DFT results

Task: estimate the VASP (PBE, rigid bands) result for H|Ge1Si1|Cl at −2.5% strain with 16.5×10¹² holes per cm².
Answer: electric-field-induced band gap shift 44 meV

Q: What does our DFT code (LDA, charged gate) give for CN|Si2|Br at +2% strain with 20×10¹² holes per cm²?
A: The electric-field-induced band gap shift is -28 meV, the gate voltage is -6.23 V and the capacitance-equivalent oxide thickness is 1.72 nm.